formula, symmetry, case, method, remark, result
Cu substituting for Sc at the coincidence interface of Al3Sc(111) with two sheets of graphene, -, "one solute atom per 0.87 nm², matched at 3:16 surface cells, rotated by 30°, graphene strained by 1.8% and 1.8%", rev-vdW-DF2, "not checked against measurements; an idealized interface, with no sites tried inside the graphene", segregation energy from a substitutional site in bulk Al3Sc (negative if bound) (most stable site) -0.50 eV
In vacancy in the vicinity of the a-In3GaZn2O8/a-HfO2 interface, -, "a-In3GaZn2O8 side of interface 1, d = 3.2 Å", TASK, one site in one model; shallow levels aren't counted; includes a wider rearrangement of the stack, stable charge with the Fermi level at the VBM of amorphous In3GaZn2O8 1 e; stable charge with the Fermi level at the CBM of amorphous In3GaZn2O8 -3 e
reaction Al(N(CH3)2)2(acac)* → Al(N(CH3)2)(acac)* + N(CH3)2* on Al-terminated θ-CuAl2(001), -, acac: acetylacetonate, rev-vdW-DF2, this method puts whole depositions too far uphill, reaction energy (each species adsorbed separately) -0.06 eV
a-Ga2O3, -, "Ga atom (neighbours O at 1.85, 1.91 and 1.94 Å; H at 1.58 Å; nearest metal Ga at 2.69 Å; 1.58 Å from the defect) at interstitial H (charge -1; as H on metal; nearest metals Ga at 1.6 Å, Ga at 2.1 Å, Ga at 2.8 Å, Ga at 2.8 Å and Ga at 3.5 Å)", HSE06 ΔSCF on r²SCAN geometries, "not checked against measurements; a learned potential made the glass; usually not the lowest form at this charge; without the cell's charged background, about 0.2 eV higher per unit of positive charge", core-level Ga 2p binding-energy shift (relative to its element's mean in the defect-free film) -0.08 eV
NO* on Rh(211), -, supercell area of 1.07 nm², r²SCAN+rVV10//rev-vdW-DF2, the slab's lower magnetic state isn't used, mean adsorption energy per adsorbate (negative if bound) (0.9 per nm²) -2.94 eV; mean adsorption energy per adsorbate (negative if bound) (3.7 per nm²) -2.88 eV; mean adsorption energy per adsorbate (negative if bound) (5.6 per nm²) -2.81 eV; mean adsorption energy per adsorbate (negative if bound) (7.5 per nm²) -2.75 eV; mean adsorption energy per adsorbate (negative if bound) (9.4 per nm²) -2.66 eV; mean adsorption energy per adsorbate (negative if bound) (11.2 per nm²) -2.55 eV
free pair of neutral cobalt and cesium atoms, -, "spin-polarized (unrestricted), lowest state found", scalar-relativistic CCSD(T), unlike r2SCAN's, net number of unpaired spins (0.5 Å apart) 2; net number of unpaired spins (0.6 Å apart) 0.00
"clean Si0.5Ge0.5(001)-2×1, strained to the lattice of Si (−2.0%)", -, "reaction SiH2Cl2(g) → SiHCl2* + H* (dissociative adsorption) at the two atoms of one dimer (bare Si and bare Si), 2.36 nm² cell", transition-state theory on rev-vdW-DF2//r²SCAN+rVV10, r2SCAN+rVV10 missed its lab check on barriers; one random arrangement of the alloy, "log10 of the rate constant of crossing the barrier in s⁻¹ (from the adsorbed state, 800 °C) 10.2; log10 of the rate constant of crossing the barrier in s⁻¹ (from the adsorbed state, 1000 °C) 10.5"
CH3* on Mo(111), -, -, rev-vdW-DF2, -, shortest bond from adsorbate C to surface Mo 2.25 Å; longest C-H bond length within the adsorbate 1.13 Å
Al2O3 on In0.5Ga0.5As(110), -, Al atom (bonded to 4 O at 1.75 to 1.79 Å; 5.6 Å into the amorphous Al2O3 from the interface) in a stack, PBEsol ΔSCF on HSE06 geometries, atoms' shifts narrowly missed their lab check; one small model of the interface; the alloy is an ordered stand-in; the frozen core made Al's shifts 12% off in test molecules, core-level Al 2p binding-energy shift (relative to the mean line inside the amorphous Al2O3) 0.16 eV; initial-state part of the Al 2p shift (relative to the mean line inside the amorphous Al2O3) 0.18 eV; final-state (screening) part of the Al 2p shift (relative to the mean line inside the amorphous Al2O3) -0.02 eV
"(111) face of TiN with a full O adlayer, one-third H-capped, occupying the positions of the missing next N layer", -, "Cl atom (in Cl3Hf; bonded to Hf; one of 3 alike) of the adsorbed product of the step O-H* + HfCl4 → O-HfCl3* + HCl, adsorption density 1.08 nm⁻²", r²SCAN ΔSCF on r²SCAN+rVV10 geometries, "its lab check passed, but had no case like this; an idealized termination; the product may have lower forms", "core-level Cl 2p3/2 binding energy (from the Fermi level, calibrated to one measured line) 198.57 eV"
molybdenum phosphide, "P-6m2, No. 187", "free-standing 1.75 nm thick (0001) film, 11 atomic layers thick, Mo-terminated top and bottom, current in the [1-100] direction at 300 K", PBEsol on rescaled r²SCAN geometries, not checked against measurements, ballistic conductance per width 14.2 G₀/nm; ballistic conductance per cross-sectional area 0.633 ×10¹⁵ S/m²; ratio to the bulk's ballistic conductance per area 1.02; ratio to the bulk's conductivity (at the same constant relaxation time) 0.632
an O vacancy in amorphous In-Ga-Zn oxide (In:Ga:Zn = 4:1:1), -, "174-atom sample no. 7, Fermi level at the conduction band minimum, against ½O2", HSE06 (relaxed in HSE06), a learned potential made the glass; not checked against measurements; the highest saddle's energy is only estimated, lowest formation energy plus long-range migration barrier (charge +2) 3.16 eV
gas-phase reaction TaBr5 + SiH4 → TaHBr4 + SiH3Br, -, -, transition-state theory on r²SCAN-D4//PBE0-D3(BJ), not checked against measurements, log10 of the rate per molecule in s⁻¹ under 100 Pa of the co-reactant (200 °C) -5.1; log10 of the rate per molecule in s⁻¹ under 100 Pa of the co-reactant (300 °C) -3.7; log10 of the rate per molecule in s⁻¹ under 100 Pa of the co-reactant (400 °C) -2.7
β-Si3N4(0001) surface with 6.0 NH2 and 6.0 NH groups per nm², -, "Cl atom (in CH3AlCl; bonded to Al; accepting 3 H bonds from N) of the adsorbed product of the step N-H* + AlMe2Cl → N-AlMeCl* + CH4, adsorption density 0.67 nm⁻²", HSE06 ΔSCF on r²SCAN+rVV10 geometries, not checked against measurements; the product may have lower forms, core-level Cl 2p3/2 binding-energy shift (relative to Cl bonded to Al in gaseous AlMe2Cl) -2.73 eV
reaction MoH(NH2)Cp2* + H* → Mo(NH2)Cp2* + H2* on Mo/N-terminated β-Mo2N(001), -, -, RPBE//rev-vdW-DF2, further bonds break past the saddle, activation barrier from the separately adsorbed reactants 1.22 eV
near-interface carbon interstitial in SiO2/4H-SiC(1-100), -, "in amorphous SiO2, 5.7 Å from interface 1, coordinated by 1 O and 1 Si in charge state +2 and by 1 O and 2 Si in charge state -2", HSE06, one site in one model, "net spin moment (charge state +1) 1 μB; length of the C atom's shortest bond, to O (charge state +1) 1.205 Å; intrinsic atomic orbital (IAO) charge of the C atom (charge state +1) 0.12 e; largest Hirshfeld spin of one atom, on C (charge state +1) 0.60 μB"
"GaMe3 adsorbed on Ge(100)-(2×1), with one OH and one H on each dimer, and every OH on the same side of the row", -, "coverage 0.78 per nm², intact", r²SCAN+rVV10, "at best metastable, as a reacted form is lower in r2SCAN+rVV10", shortest bond from adsorbate Ga to surface O 2.10 Å; largest change in Ga-C bond length on adsorption 0.034 Å
a-InGaZnO4, -, "Ga atom (neighbours O at 1.78, 1.85 and 1.87 Å; H at 1.63 Å; nearest metal Zn at 2.87 Å; 1.63 Å from the defect) at an O vacancy holding one H (charge +1; as H on metal; the missing O was bonded to 2 In, 1 Ga and 1 Zn; nearest metals Ga at 1.7 Å, In at 2.4 Å, Zn at 2.6 Å, In at 2.8 Å and Zn at 3.2 Å)", HSE06 on r²SCAN geometries, such values missed their lab check; a learned potential made the glass, quadrupole coupling C_Q of ⁷¹Ga 11.2 MHz; field-gradient asymmetry η 0.59
Re(0001) with a terrace Cl density of 3.8 per nm², -, "etch step *ReCl3 + *Cl → ReCl4(g) (the Re is an adatom, and takes Cl from the terrace), 1.05 nm² supercell", r²SCAN+rVV10, the open-shell product is less sure, zero-point correction to the reaction energy (to the separated products) -0.04 eV
"amorphous multicomponent oxide with In, Ga and Zn cations in a mole ratio of 5:1:3", -, "O atom (bonded to 2 In and 2 Zn; 3.77 Å from the defect) at an O vacancy holding one H (charge +1; as H on metal; the missing O was bonded to 1 Ga and 2 Zn; nearest metals Ga at 1.9 Å, Zn at 2.0 Å, Zn at 2.3 Å, In at 3.0 Å and Ga at 3.4 Å)", r2SCAN, "not checked against measurements; a learned potential made the glass; without the cell's charged background, about 0.2 eV higher per unit of positive charge; with the core hole its sign may differ", initial-state O 1s binding-energy shift (relative to its element's mean in the defect-free film) 0.47 eV; initial-state O 1s binding-energy shift (relative to the same atom without the defect) 0.20 eV
bare anatase TiO2(101), -, "ordered monolayer of the thiol C12H26S (R-SH → RS* + H*, R = dodecyl, H* on a surface anion), 3.45 molecules per nm², 2 per cell", rev-vdW-DF2, "this kind of calculation missed its lab check; such tilts were far too large; protons moved, so the layer isn't quite the equation's product", mean tilt of the tails from the surface normal 52.5 degrees
reaction in which HO2⁻ in water oxidizes the silicon–silicon bond of the Si model cluster Si(SiH3)2(OH)-SiH3, -, "1 further explicit water, etchant at 1 mol/L, multistep oxidation", ωB97M-V/SMD//B3LYP-D4, "this method missed its lab check; with so few waters the separated reactants lie too high, so the etchant seems too reactive", "Gibbs energy of the reactant complex relative to the separated reactants (25 °C) -11.2 kJ/mol; Gibbs energy of the first transition state relative to the separated reactants (Si-O forms, 25 °C) 12.6 kJ/mol; Gibbs energy of the intermediate relative to the separated reactants (adduct, 25 °C) -9.9 kJ/mol; Gibbs energy of the product complex relative to the separated reactants (25 °C) -538.6 kJ/mol"
amorphous HfO2 with 6.7 OH/nm², -, "reaction BuNH2 → C4H10N* + H* (by N-H scission; BuNH2 = butylamine), lateral cell area 1.19 nm², under 10 Pa of gas", transition-state theory on ωB97M-V//r²SCAN+rVV10, r2SCAN+rVV10 missed its lab check on sticking probabilities; a lower path may exist; one patch of a glass that a learned potential made; with estimated vibrations, log10 of the rate constant of the reaction from the adsorbed state in s⁻¹ (250 °C) 0.8
"indium gallium oxide (amorphous, 3 In per 1 Ga)", -, "O atom (of a hydroxyl; neighbours Ga at 1.93 Å (which has 4 O), In at 2.23 Å (6 O); H at 0.980 Å; 0.98 Å from the defect) at interstitial H (charge +1; as a hydroxyl; nearest metals Ga at 2.5 Å, In at 2.7 Å, Ga at 2.9 Å, Ga at 3.2 Å and In at 3.2 Å), 1 eV smearing, energy calibration from the experimental ZnO peak position", LAK with a full core hole on r²SCAN geometries, such values missed their lab check; a learned potential made the glass, onset of the O K-edge absorption (where the cross-section reaches 0.25 Mb) 533.87 eV; centroid of the O K-edge absorption (over 528 to 548 eV) 539.17 eV; peak energy of the O K-edge absorption (the only peak) 536.4 eV